Computed values

At the r2SCAN on r2SCAN+rVV10 geometries level, a surface Zn atom (bonded to H and 3 O; 0.9 Å below the adsorbate-free surface's top heavy atom) beside the adsorbed product of the step SiH3* → SiH2* + H* (earlier: SiH3(NiPr2) dissociates at its bond to NiPr2) on bare wurtzite ZnO(10-10) (coverage 0.75 per nm²) (remark: the product may have lower forms) shows a Zn Bader charge (ground state) of 1.20 e and a Bader charge on core-ionised Zn, counting the hole's positive charge of 1.76 e.
At the r2SCAN level, an extra Zn atom in amorphous Ta75Si25 (relaxed from the largest voids, mean over sites) (remark: a learned potential made the glass) shows a q_Bader(Zn) at the energy minimum of -0.69 e, a Bader volume of Zn at its equilibrium site of 13.8 Å3, a local magnetic moment of Zn in the relaxed position of 0 Bohr magnetons and a shortest Zn–X distance (X = any atom), relaxed geometry of 2.39 Å.